Computed values

Compound & System & Functional & Remark & Infrared intensity (per cell, field normal to the surface) [km/mol] \\
\hline
otherwise H-covered Si(001)-2×1 & band of the umbrella of SiH3 bonded to Si (one mode per cell) at the reacting site after the step Si2H6(g) → Si2H5* + H* (at the two atoms of one dimer (bare Si and bare Si)), 2.4 nm² cell & r2SCAN+rVV10 & not checked against measurements; this method's intensities are noisy on Si and Ge, and weak ones by twofold or more; the product may have lower forms & 5.4 \\
α-cristobalite SiO2(101) with 4.9 single silanols per nm² & band of the O-H stretch of weakly hydrogen-bonded OH bonded to Si (the lower in wavenumber of 2 such; one mode per cell) at the reacting site before the step O-HfCl3* + NH3 → O-HfCl2(NH2)* + HCl (earlier: HfCl4 binds at O-H and loses Cl as HCl), 1.6 nm² cell & rev-vdW-DF2 & not checked against measurements & 120 \\